DFT results

[PBE] Al3Hf2C4 (space group P6_3/mmc): crystal density = 7.55 g/cm^3, energy relative to competing phases = -1 meV atom⁻¹, cohesion energy = 6.54 eV per atom, N(E_F) = 0.10 per eV per atom
[a study of an altermagnet's splitting in HSE06 (with r2SCAN's k-mesh correction)] Pd2CuF6 (space group P4_2/mnm) (remark: from a coarse k-mesh): mean altermagnetic spin-splitting energy calculated with the HSE06 hybrid functional = 0.052 eV
[r2SCAN] InAlSb2 (space group P-4m2): ΔE_f = -0.3 eV per atom
[r2SCAN+rVV10] La2TeBr2 (space group R-3m): cell volume per atom = 34 Å³/atom
[HSE06] Pd2IBrCl2 (space group Pc): calculated band gap = 1.5 eV
[r2SCAN] Fe5LiO8 (space group P1): maximum on-site magnetic moment = 3.53 Bohr magnetons, magnetization = 0.00 T, E(lowest non-FM order) − E(FM) = -446 meV per magnetic atom [observed: Fe5LiO8 (spinel): saturation magnetisation = 0.375 T]
[PBEsol+DMFT at 600 K] CsV2HS2 (space group P4/mmm), double counting: following, kelvin: 600: magnetic-ion character at the poorer band edge in DMFT, set to 0 if gapless or if a wide band determines the gap = 0.0 %
[r2SCAN] IrAsS (space group Pca2_1): calculated band gap = 1.7 eV
[r2SCAN] BaMn2O6As (space group I4mm): cell volume per atom = 12 Å³/atom
[PBE] L12 Al3Sc: net magnetization = 0.0 μB per atom
[r2SCAN] Cu3EuBa2O6 (space group P4/mmm): net magnetization = 0.0 μB per atom
[r2SCAN+rVV10] Tl2HfB2O6 (space group R-3m): cell volume per atom = 14 Å³/atom
[r2SCAN+U] Fe9Li7O16 (space group P222): maximum on-site magnetic moment = 3.95 Bohr magnetons, magnetization = 0.12 T, E(lowest non-FM order) − E(FM) = -132 meV per magnetic atom
[r2SCAN] HgCeF6 (space group P2_1/m), non-spin-polarized: calculated band gap = 2.4 eV
[r2SCAN] Fe2C (space group Pnnm): calculated band gap = 0.0 eV
[r2SCAN] RbFeO5S (space group Pna2_1): crystal density = 3.64 g/cm^3, energy relative to competing phases = 50 meV atom⁻¹, cohesion energy = 4.57 eV per atom
[r2SCAN] Sc2Mn3Co (space group C2/m): crystal density = 5.61 g/cm^3, cohesion energy = 3.91 eV per atom, N(E_F) = 0.751 per eV per atom
[r2SCAN+rVV10] OsKO4Cl (space group F-43m): cell volume per atom = 18 Å³/atom
[r2SCAN+U] MnAgCs2Cl6 (space group I4/mmm): cell volume per atom = 27 Å³/atom
[PBE] ScLaSi (space group I4/mmm): cell volume per atom = 25 Å³/atom
[HSE06] Ba2SiO3(CO3) (space group P21): calculated band gap = 6.7 eV
[r2SCAN] AlBaH3 (space group P2_1/m): net magnetization = 0.0 μB per atom
[HSE06] Ta2OsK3O9 (space group P-3m1): E_g^HSE06 = 1.65 eV
[r2SCAN] V5Si3N (space group P6_3/mcm): crystal density = 5.52 g/cm^3, energy relative to competing phases = -12 meV atom⁻¹, cohesion energy = 5.46 eV per atom, N(E_F) = 0.65 per eV per atom